{"formula": "Tb11In6Ge4", "sg": "I4/mmm", "xc": "DFT (r2SCAN)", "average Bader charge of Tb [e]": 1.41, "average Bader charge of In [e]": -1.24, "average Bader charge of Ge [e]": -2.01}
{"formula": "Mg3Al11", "sg": "Immm", "xc": "DFT (r2SCAN)", "imaginary part of the interband dielectric function at 0.5 eV": 166, "imaginary part of the interband dielectric function at 0.75 eV": 96, "imaginary part of the interband dielectric function at 1 eV": 68, "imaginary part of the interband dielectric function at 1.25 eV": 59, "imaginary part of the interband dielectric function at 1.5 eV": 50, "imaginary part of the interband dielectric function at 2 eV": 31}
{"formula": "Sc2Fe2Ga2C", "sg": "C2/m", "xc": "DFT (r2SCAN)", "Sc 3d contribution to N(E_F) in states per eV per Sc atom": 0.43, "Fe 3d contribution to N(E_F) in states per eV per Fe atom": 0.55, "Ga 4s contribution to N(E_F) in states per eV per Ga atom": 0.022, "Ga 4p contribution to N(E_F) in states per eV per Ga atom": 0.27, "C 2p contribution to N(E_F) in states per eV per C atom": 0.13}
{"formula": "La4AsS2", "sg": "Cmcm", "xc": "r2SCAN+rVV10", "electric field gradient V_zz at As [×10²¹ V/m²]": 7.94, "electric field gradient asymmetry η at the arsenic nucleus": 0.79, "As quadrupolar coupling magnitude [MHz]": 59.7, "maximum arsenic nuclear quadrupole resonance (NQR) frequency [MHz]": 32.8, "electric field gradient V_zz at S [×10²¹ V/m²]": -0.78, "electric field gradient asymmetry η at the sulfur nucleus": 0.05}
{"formula": "Cs3Bi2Br9 perovskite", "xc": "r2SCAN+rVV10", "Bi–Br nearest-neighbor distance [Å]": 2.73, "Cs–Br nearest-neighbor distance [Å]": 3.92}
{"formula": "M-type GdTaO4", "xc": "hybrid DFT (HSE06)", "calculated smallest direct gap [eV]": 5.91, "calculated SOC-corrected band gap [eV]": 5.72}
{"formula": "LaAg(SeO4)2", "sg": "P-1", "xc": "DFT (r2SCAN)", "m_h* (3° from b) [m₀]": 2.0, "hole eff. mass (4° from a) [m₀]": 14}
{"formula": "C7H8Cl2Pt", "sg": "C2/c", "xc": "r2SCAN+rVV10", "5d-projected electron count per Pt site in the occupied bands": 8.3, "DOS-weighted average of E − E_VBM over occupied Pt 5d states [eV]": -2.26, "2p-projected electron count per C site in the occupied bands": 3.0, "1s-projected electron count per H site in the occupied bands": 0.7, "DOS-weighted average of E − E_VBM over occupied H 1s states [eV]": -5.64, "3p-projected electron count per Cl site in the occupied bands": 5.5}
{"formula": "C16H12O10", "sg": "P-1", "xc": "r2SCAN+rVV10", "CBM effective mass [m₀]": 11.00}
{"formula": "Mn3FeIr12", "sg": "P4/mmm", "xc": "DFT (r2SCAN)", "Mn 3d contribution to N(E_F) in states per eV per Mn atom": 0.55, "Fe 3d contribution to N(E_F) in states per eV per Fe atom": 0.43, "Ir 5d contribution to N(E_F) in states per eV per Ir atom": 0.92}
{"formula": "ScPd2", "sg": "C2/m", "xc": "DFT (r2SCAN)", "imaginary part of the interband dielectric function at 0.5 eV": 24, "imaginary part of the interband dielectric function at 0.75 eV": 26, "imaginary part of the interband dielectric function at 1 eV": 28, "imaginary part of the interband dielectric function at 1.25 eV": 22, "imaginary part of the interband dielectric function at 1.5 eV": 18, "imaginary part of the interband dielectric function at 2 eV": 19}
{"formula": "FePt4", "sg": "I4/m", "xc": "DFT (r2SCAN)", "first-neighbor distance r(Pt–Pt) [Å]": 2.72, "Fe–Pt nearest-neighbor distance [Å]": 2.73}